First-principles data

At the DFT (r2SCAN) level, hexagonal Al3Gd2Mn (space group #194) shows a heat of formation of -0.50 eV atom⁻¹.
According to DFT (PBEsol), cubic Au2CaSc (space group #225) has a heat of formation of -0.72 eV atom⁻¹.